Simulation summary

compound & space group & system & theory & shortest Re–P separation, defect charge +2 [Å] & distance of the Re atom from the lattice site, charge +2 [Å] & shortest Re–P separation, defect charge +1 [Å] & distance of the Re atom from the lattice site, charge +1 [Å] & shortest Re–P separation, defect charge 0 [Å] & distance of the Re atom from the lattice site, charge 0 [Å] \\
\hline
cubic AlGa$_3$P$_4$ & #215 & Re on the Ga site, alloy with an ordered atomic arrangement & DD-RSH-CAM & 2.29 & 0.02 & 2.29 & 0.01 & 2.29 & 0.01 \\